Au2Sr2Zn (C2/m) by DFT (r2SCAN) → bandwidth of hyperbolic dispersion 0.00 eV, mean imaginary part of the interband dielectric function from 800 to 2500 nm 37
Nb2Ni5Te6 (P-1) by DFT (r2SCAN) → Te 5p electron count per atom (filled states) 4.3, centre of gravity of the occupied Te 5p states with respect to the Fermi energy -3.63 eV
VMnAs2 (Pmc21) by DFT (r2SCAN) → largest local spin moment inside an integration sphere 3.53 Bohr magnetons, energy of the lowest competing magnetic order relative to the lowest altermagnetic order -55 meV per magnetic atom
(NH4)2C8O4F4 (C2/m) by r2SCAN+rVV10 → N 2p electron count per atom (filled states) 4.2, normalized first moment of the occupied N 2p projected density of states about the VBM -7.13 eV, F 2p electron count per atom (filled states) 5.3, normalized first moment of the occupied F 2p projected density of states about the VBM -5.86 eV
Au4BaSi2 (Cmmm) by DFT (r2SCAN) → Ba 5p electron count per atom (filled states) 6.0, centre of gravity of the occupied Ba 5p states with respect to the Fermi energy -13.32 eV, Au 5d electron count per atom (filled states) 9.7, centre of gravity of the occupied Au 5d states with respect to the Fermi energy -4.85 eV, Si 3p electron count per atom (filled states) 3.2, centre of gravity of the occupied Si 3p states with respect to the Fermi energy -3.71 eV
Ga4IrY (Pmma), iridium-193 Mössbauer spectra by DFT (r2SCAN) → δ(Ir) relative to metallic Ir 0.13 mm/s
F4Li2OV (Cc) by r2SCAN+U → average Bader volume per Li atom 3.0 Å3, average Bader volume per V atom 7.0 Å3, average Bader volume per O atom 14.4 Å3, average Bader volume per F atom 14.9 Å3
Co2H9K3 (P6_3/mmc) by DFT (r2SCAN) → m_e* (∥ ab) 2.5 m_e, electron m* (∥ c) 1.1 m_e